scalar-relativistic r2SCAN predicts that an isolated neutral Cu–Rb atom pair (most stable electronic state found within the spin-unrestricted approach) has a ⟨S²⟩ at 0.25 Å of 0.00, a ⟨S²⟩ at 0.3 Å of 2.01, a ⟨S²⟩ at 0.35 Å of 2.01, a ⟨S²⟩ at 0.4 Å of 2.01, a ⟨S²⟩ at 0.45 Å of 2.01 and a ⟨S²⟩ at 0.5 Å of 2.01.

ωB97M-V gives the gas-phase reaction Si2H6 → SiH4 + SiH2 (remark: this method missed its lab check on main-group barriers; the saddle lies below the separated products) an activation enthalpy ΔH‡ at 298 K, one step of 174.4 kJ mol⁻¹ and a S(TS) − S(reactants) at 298 K and 1 bar, single step of 13 J/(mol K).

HSE06 on r2SCAN geometries gives an O atom (bonded to 3 In and 1 Zn at 2.09 to 2.21 Å) in amorphous indium-zinc oxide (2:1 In:Zn) (quenched structure 2, no defects) (remark: such values missed their lab check; a learned potential made the glass; the sign means little, as η is near 1) a ¹⁷O C_Q of 2.45 MHz.

r2SCAN+rVV10 predicts that an m-ZrO2 (100) slab in vacuum (P21/c, 6 cation layers) (both in-plane lattice parameters strained by +1.5%, bare faces) (remark: not checked against measurements) has a specific surface energy (mean of both faces, relative to the equally strained crystal) of 1.89 J/m^2, a ΔE vs. unstrained bulk m-phase (P21/c) of 579.5 meV per cation, an energy of the equally strained parent crystal relative to the unstrained bulk monoclinic (P21/c) phase of 18.1 meV per cation and an abs. face-to-face vacuum-level offset of 0.00 eV.

HSE06 gives a Ru_Ga center in ordered Ga0.125Al0.875N (Cm) (alloy with ordered site occupancies) an emission FWHM at 300 K for hole capture in charge state 0 of 0.60 eV.

one-shot HSE06 on r2SCAN+rVV10 orbitals and geometries predicts that a free-standing rock-salt (Fm-3m) MgO(110) slab with 3 cation layers (pristine surface) (remark: not checked against measurements) has a specific surface energy (mean of both faces) of 2.54 J/m^2 and an energy relative to the bulk rock salt (Fm-3m) phase of 1311.9 meV per cation.

r2SCAN+rVV10 predicts that the band of the C-H stretch of CH bonded to two C (5 modes per cell) at the reacting site after the step OH* + aniline → NHPh* + H2O on HfO2(-111) (monoclinic, hydroxylated, terminal OH 2.3/nm², bridging OH 2.3/nm²) (cell area 1.3 nm²) (remark: the product may have lower forms) has a ⟨d⟩ of the stretching bonds of 1.086 angstrom and a bond-projected interatomic force constant in Cartesian coordinates of 32.0 eV/Å².

PBEsol gives layered hexagonal (held flat) Al0.75Sc0.25N with La on 16.7% of the cation sites (stress-free, one quasi-random Al28Sc12La8N48 cell) (remark: not checked against measurements) an energy above the wurtzite phase of 139.5 meV per formula unit.

a collision-limit estimate on ωB97M(2)//PBE0-D3(BJ) with Lindemann falloff gives the gas-phase reaction Ir(EtCp)(chd) → Ir(chd) + EtCp (chd: 1,3-cyclohexadiene) (remark: not checked against measurements) a log₁₀ kub (s⁻¹), upper bound at T = 300 °C and p(N2) = 100 Pa of -29.7.

RPBE//rev-vdW-DF2 predicts that splitting of Al(CH3)Cl2* into co-products AlCl2* and CH3* on the (0001) face of ruthenium (remark: this method puts whole depositions too far uphill; a bond is so stretched that an adsorbate may be little more than its pieces) has a reaction energy E_rxn, non-interacting separate adsorbates of -0.13 eV.

r2SCAN molecular dynamics gives the recoil ejection of H from the surface of initially bare Cu(111), then modified (added H: 18.2 per nm²) (kick along the outward normal to the H atom, which has 3 H-Cu bonds to the surface and is outermost, 0.66 nm² cell at 0 K, one trajectory after a recoil of 2.491 eV) a peak restoring force on H of 1.98 eV/Å, an upward displacement of the H atom at maximum force of 0.80 angstrom, a polar angle of the outgoing velocity as the H comes free of 3 °, a kinetic energy of H parallel to the surface at the moment of escape of 0.00 eV, a lattice kinetic energy as the departing H atom clears the slab of 0.03 eV and a largest substrate-atom displacement u_max at the instant the emitted H gets clear of 0.06 angstrom.

rev-vdW-DF2//r2SCAN+rVV10 predicts that the removal of one surface atom as ZnF2(g) on OH-terminated amorphous InGaZnO4 (restructured, HF uptake of 6.9 molecules nm⁻²) (1.16 nm² surface cell) (remark: not checked against measurements; a rebuilt layer, which a real surface needn't reach; an upper bound; one patch of a glass that a learned potential made) has an E_removal (easiest site found, any ligands from the surface) of 2.64 eV.

PBE0-D3(BJ) gives gaseous Te(NCO)2 a dipole moment of the molecule, μ of 2.61 D, a HOMO level of -6.73 eV, a calculated ΔE_HOMO-LUMO of 4.30 eV, an E_ZPVE of 68.5 kJ mol⁻¹, a S°(298 K) of 384 J/(mol K) and a harmonic IR peak position of the most intense band of 2297 cm⁻¹.

detailed balance with unit sticking on r2SCAN+rVV10//rev-vdW-DF2 gives the CH3F/Rh(111) adsorption system (remark: the same calculation in rev-vdW-DF2 missed its lab check on binding energies; the slab's lower magnetic state isn't used) a log10 of the rate constant for desorption in s⁻¹ at 200 °C of 10.9, a log10 of the rate constant for desorption in s⁻¹ at 300 °C of 11.4 and a log10 of the rate constant for desorption in s⁻¹ at 400 °C of 11.7.

transition-state theory on rev-vdW-DF2 on r2SCAN+rVV10 geometries gives one CO2 molecule in porous organosilicate glass (SiCOH) with a CH3:Si ratio of 2:3 (Si27C18O45H54 model) (remark: not checked against measurements; the glass is a bond-switching model; uncertain by an order of magnitude or more; a real film may be far more permeable; in some cells the gas only turns or shifts at the saddle, or the top is approximate, as no saddle converged, or a lower path may be missing, or one of the path's saddles is unconfirmed, so the barrier may be too low) a log10 of the permeation coefficient in mol/(m·s·Pa) (low-pressure limit, 200 °C, median of 5 cells) of -12.2 and a log10 of the permeation coefficient in mol/(m·s·Pa) (low-pressure limit, 400 °C, median of 5 cells) of -12.6.

binary-encounter-Bethe (BEB) theory on Hartree-Fock orbitals with an ωB97M-V threshold gives gaseous ZnEt2(OH2) (name: aquadiethylzinc) (remark: not checked against measurements) a total electron-impact ionization cross section at 10 eV of 0.350 Å², a total electron-impact ionization cross section at 12 eV of 0.945 Å², a total electron-impact ionization cross section at 15 eV of 2.44 Å², a total electron-impact ionization cross section at 20 eV of 5.92 Å², a total electron-impact ionization cross section at 30 eV of 11.2 Å² and a total electron-impact ionization cross section at 50 eV of 15.6 Å².

ωB97M-V//ωB97X-D3(BJ) gives gaseous Ir(hfac) (name: (hexafluoroacetylacetonato)iridium) an iridium 5d content of the orbital vacated by vertical electron removal of 77 %, an iridium 6s content of the orbital vacated by vertical electron removal of 20 % and a r.m.s. radius of the orbital that loses an electron on vertical ionisation of 1.2 angstrom.

PBEsol gives a Fe_Mo center in α-MoSi2 (I4/mmm) (remark: not checked against measurements) a trace of the relaxation volume tensor of -4.1 Å3, a site-projected magnetic moment at the solute, μ_solute of 1.3 Bohr magnetons, a ΔM_tot (defective minus pristine cell) of 1.6 Bohr magnetons, a dE_f/dε for biaxial strain in the (001) plane, tension positive of 68 meV/% and a slope of defect formation energy vs. axial tensile strain, uniaxial stress in the [100] direction of 25 meV/%.

r2SCAN with HSE06 band edges predicts that a Pt_Si center in alpha-quartz SiO2 (remark: a further charge may be stable) has a minimum stable charge state of -4 e.

scalar-relativistic ωB97M-V predicts that an isolated pair of neutral O and V atoms (lowest electronic state found, head-on collision, by centre-of-mass energy) (remark: not checked against measurements) has a minimum internuclear distance at a collision energy of 1000 eV of 0.3654 angstrom and a minimum internuclear distance at a collision energy of 3000 eV of 0.2258 angstrom.

r2SCAN+rVV10 predicts that the reaction [C6H5S]* + Ru(EtCp)2 → EtCp* + [C6H5S]Ru(EtCp) (Ru(EtCp)2 = bis(ethylcyclopentadienyl)ruthenium) at a full inhibitor layer of benzenethiol (bound by PhSH → C6H5S* + ½ H2; 2.8 per nm²) on bare (100) face of TiN (1.78 nm² supercell) (remark: not checked against measurements) has an energy of the separated products relative to the separated reactants of 2.66 eV.

ωB97M-V//ωB97X-D3(BJ) predicts that the NCCC⁻ + H dissociation channel of electron attachment to an isolated HC3N molecule (parent molecule: cyanoacetylene) (remark: not checked against measurements) has an Eth (thermochemical, 0 K) of 1.42 eV.

harmonic transition-state theory on r2SCAN+rVV10//rev-vdW-DF2 gives the elementary step NbF5* + SiH3* → NbF4* + SiH3F* on Si-terminated NbSi2(10-12) (remark: the same calculation in rev-vdW-DF2 missed its lab check on barriers; the saddle is only one stage's, and another may be higher; a lower path, on which other bonds change too, may exist; DFT didn't follow the whole path) a log10 of the forward rate constant in s⁻¹ at 200 °C, per site at unit coverages of 2.3, a log10 of the forward rate constant in s⁻¹ at 300 °C, per site at unit coverages of 4.2, a log10 of the forward rate constant in s⁻¹ at 400 °C, per site at unit coverages of 5.5 and a lg(k_rev/s⁻¹) at 300 °C, site-normalised, unit coverages of -1.0.

ωB97X-D3(BJ) gives gaseous CrO2H(OiPr) (name: hydrido(isopropoxo)dioxochromium) a ZPE of 3.112 eV.